First-principles data

DFT-PBEsol predicts that Hf2ZrNi4Si4 (space group Immm, No. 71) has a lowest zone-centre optic mode frequency (negative when imaginary) of 95.73 1/cm.

PET-OMat-S (machine-learned potential) gives MgTi2B6 (space group P6/mmm, No. 191) a bulk modulus B of 218 GPa.

WC predicts that Au3InBi (space group P3m1) (remark: doubtful: it includes the strain energy of another functional's geometry) has an enthalpy of formation of -0.05 eV atom⁻¹.

PET-OMAD-S (machine-learned potential) predicts that SnGe13Si2 (space group P3m1, No. 156) has an atomic volume of 23.0 Å^3/atom.

DFT-PBEsol gives Ba3Au2Zn2P4 (space group P-3m1, No. 164) (-3% (0001) biaxial strain, out-of-plane dimension fixed) a calculated band gap of 0.00 eV.

r2SCAN+rVV10 predicts that TeSe2 (space group R-3m, No. 166) has a calculated band gap of 0.16 eV.

PET-MAD-S 1.6 (machine-learned potential) predicts that Na2MgGeS4 (space group I-42m, No. 121) has a lowest zone-centre optic mode frequency (negative when imaginary) of 70.47 1/cm.

PET-OMat-S (machine-learned potential) gives A15 Nb3Si (space group Pm-3n, No. 223) (uniaxially strained by +1.6% along [001]) a strain energy per atom of 1.412 meV/atom and a uniaxial stress σ (positive in tension) of 1.868 GPa.

HSE12 predicts that AuBiOSe (space group P4/nmm) (on the lattice of AgBiOSe) has a calculated band gap of 0.76 eV.

DFT-PBEsol gives RuRh8 (space group I4/mmm) (+2% biaxial strain in the (001) plane, other dimensions held) an electronic density of states near the Fermi level (within about 0.2 eV) of 1.170 states/eV per atom, a strain energy per atom of 21.18 meV/atom and a mean in-plane stress (negative in compression) of 12.27 GPa.

r2SCAN+D4 predicts that MgZn3Se4 (space group P3m1, No. 156) (lattice fixed to that of MgZn3S4) has an orientationally averaged effective hole mass (harmonic average) of 0.401 m₀.

DFT-PBEsol gives TaSi5CGe5 (space group P3m1, No. 156) an enthalpy of formation of 0.41 eV atom⁻¹.